Crystal & Case & Method & Remark & Isotropic ²⁷Al hyperfine coupling a [MHz] & Axial ²⁷Al hyperfine coupling b (A∥ = a + 2b) [MHz] \\
\hline
AlN (aluminium nitride) & scandium–carbon complex (ScAl–CN), charge 0, spin 1/2, about C3v symmetry, nucleus: Al with 3 N at 1.88 to 1.90 Å and 1 C at 1.95 Å, 1.95 Å from the atom with the most spin, mean of 3 alike & PBEsol on HSE06 geometries & the isotropic part lacks core polarization & -21.7 & 1.52 \\
sapphire (aluminum(III) oxide) & beryllium dopant on an aluminum site (BeAl), charge +1, spin 1, about C1 symmetry, nucleus: Al with 6 O at 1.84 to 2.02 Å, 1.98 Å from the atom with the most spin & PBEsol on HSE06 geometries & the isotropic part lacks core polarization & -10.9 & -0.18 \\